When the (311) surface of TiN (titanium mononitride) [Fm-3m, no. 225] (15.3 Å slab, with a stepped cut in a cell of 5.18 × 5.98 Å at 107°, for the Ti atom 0.66 Å below the outermost atom) is calculated with DFT-r2SCAN (remark: r2SCAN probably overstates the clean faces' magnetism), the Bader charge (the lower of its 2 distinct values) is 1.64 e, the Bader charge (the higher of its 2 distinct values) is 1.68 e, the shortest Ti-N distance (the lower of its 2 distinct values) is 1.915 Å and the shortest Ti-N distance (the higher of its 2 distinct values) is 1.925 Å.